First-principles data

a free-standing (101) film of 2 cation layers cut from tetragonal (P42/nmc) Hf0.5Zr0.5O2, indexed on a 3.6 × 3.6 × 5.2 Å cell, Hf and Zr in alternate planes, in-plane lattice relaxed, with areas as cut, bare
functional: r2SCAN on r2SCAN+rVV10 geometries
remark: not checked against measurements
energy of the crystal that it was cut from relative to the bulk monoclinic (P21/c) phase: 114.1 meV per cation

regular Si-Si bond near the interface of SiO2 on relaxed Si0.25Ge0.75(001), 0.7 Å into the Si0.25Ge0.75 from interface 2, total charge 0, reaction: Si-Si + H2 → Si-H + H-Si
functional: RPBE
remark: one path at one site in one model; not checked against measurements
energy of the initial state relative to the neutral site alone and H2 in the gas: 1.71 eV
energy of the final state relative to the neutral site alone and H2 in the gas: 1.35 eV

melt-quenched amorphous InGaZnO₄ (quench rate 270 K/ps), O atom (bonded to 1 In, 1 Ga and 2 Zn; to 1 In, 1 Ga and 1 Zn without the defect; 3.09 Å from the defect) at interstitial H (charge -1; as H on metal; nearest metals Ga at 1.6 Å, Ga at 2.0 Å, In at 2.6 Å, Zn at 3.5 Å and Zn at 3.5 Å)
functional: r2SCAN meta-GGA
remark: such values missed their lab check; a learned potential made the glass; usually not the lowest form at this charge
quadrupole coupling C_Q of ¹⁷O: 2.33 MHz
field-gradient asymmetry η: 0.58

CaPtIn2 (Cmcm), r2SCAN structure, axes a < c < b
functional: DFT (PBEsol)
product ρλ of resistivity and mean free path (constant mean free path, along a): 15.1 ×10⁻¹⁶ Ω m²
product ρλ of resistivity and mean free path (constant mean free path, along b): 21.0 ×10⁻¹⁶ Ω m²
product ρλ of resistivity and mean free path (constant mean free path, along c): 12.3 ×10⁻¹⁶ Ω m²
product ρλ of resistivity and mean free path (constant mean free path, from the conductivity's mean over directions): 15.4 ×10⁻¹⁶ Ω m²

Bi-doped polar orthorhombic Hf₀.₅Zr₀.₅O₂ (Pca2₁) with Bi on 12.5% of cation sites and charge-compensating vacancies on 3.12% of O sites, stress-free, one quasi-random Hf14Zr14Bi4O62 cell, uniform polarization reversal with the polar and spacer layers swapping roles
functional: HSE06 on r2SCAN+rVV10 geometries
calculated band gap (at the transition state): 3.77 eV

NO adsorbed on Si-terminated C49-TiSi2(021) (axes a < c < b)
functional: rev-vdW-DF2
remark: this method missed its lab check on binding energies; the surface itself rearranges
harmonic free energy of adsorption at 10 Pa (200 °C): -1.47 eV
harmonic free energy of adsorption at 10 Pa (300 °C): -1.21 eV
harmonic free energy of adsorption at 10 Pa (400 °C): -0.95 eV

the gas-phase reaction SiBr3N(CH3)2 → SiBr2N(CH3)2 + Br
functional: PBE0-D3(BJ)
remark: not checked against measurements
reaction enthalpy at 298 K: 365.5 kJ/mol
reaction entropy at 298 K and 1 bar: 142 J/(mol K)

Ge(111), with one H on each top Ge atom, etch step (*Ge)3GeH + CF2(g) → (*Ge)2GeH-CF2-*Ge (CF2 inserting into the Ge-Ge back bond), 1.25 nm² cell
functional: HSE06-D3(BJ)//r2SCAN+rVV10
remark: not checked against measurements
adsorption energy before reaction (negative if bound): -0.13 eV
reaction energy (from the separated reactants to the product): -0.85 eV